First-principles data

formula	space group	system	functional	remark	result
Ti10Si7	P-31m	Ga_Si (12-fold site), sublattice concentration 1/14	DFT (PBEsol)	-	DOS within ~0.4 eV of EF 0.763 states/eV per atom
ordered Sn0.5Ge0.5S	P21/c	-	B1WC	-	computed band-gap energy 1.7 eV
MgHfNi2Bi2	Fdd2	neutral Hf_Bi, cell size N_atoms = 24	DFT (r2SCAN)	-	average outward breathing displacement of the defect's nearest neighbours -0.059 Å; largest displacement magnitude among host-lattice atoms 0.139 Å
MgTl2SiTeSe3	Cm	-	DFT (PBEsol)	-	average electron effective mass 0.28 m_e
Fe2Co7Al3	Immm	-	DFT (PBEsol)	-	mean atomic volume 11 Å3/atom
InAl4P4As	Imm2	-	hybrid DFT (HSE06)	-	formation energy -0.6 eV/atom
In7GaAs5Sb3	Pm	Se substituting for As (site 4 of 5), 1 in 10	r2SCAN+SOC	doubtful: it includes the strain energy of another functional's geometry	substitution energy 0.0 eV
Sc3AsTe	P21/m	(100) surface, 12.8 Å thin film	DFT (r2SCAN)	-	surface energy γ 1.0 J m⁻²
LaFeSi2	Cmcm	(001) surface, 8.0 Å thin film	hybrid DFT (HSE06)	-	DOS within ~0.2 eV of EF 0.409 states/eV per atom; spin polarization ratio near the Fermi energy 0.67 %; largest atomic spin magnetic moment 2.785 μB
YIrGe	Pnma	(010) surface, 4.3 Å film	DFT (r2SCAN)	-	work function 3.2 eV
SrCa2Au3	P4/mmm	(101) surface, 3.4 Å film	DFT (r2SCAN)	-	DOS within ~0.2 eV of EF 0.657 states/eV per atom
BaMg2Ag2Ga2	R-3m	In_Ga, sublattice concentration 1/8	DFT (r2SCAN)	-	DOS within ~0.4 eV of EF 0.497 states/eV per atom
GeS2	Fdd2	(010) surface, 15.0 Å thin film	DFT (r2SCAN)	-	surface energy γ 0.3 J m⁻²
La2PtAs2	P63/mmc	(10-10) surface, 15.0 Å thin film	DFT (r2SCAN)	-	DOS within ~0.2 eV of EF 0.201 states/eV per atom
HfTi2Al2	-	(100)-oriented film, ≈7-Å-thick layer with the outermost Al substituted by Ga, indices in the ordered crystal's lattice basis	DFT (LDA)	-	DOS within ~0.2 eV of EF 1.272 states/eV per atom
Fe4Pt3Ni7	P4/mmm	Li substituting for Ni (site 4 of 4), 14.3% Li	PBEsol+DMFT	-	largest paramagnetic-state d-shell local moment at long times 2.464 μB; largest equal-time local magnetic moment of any d shell 2.705 μB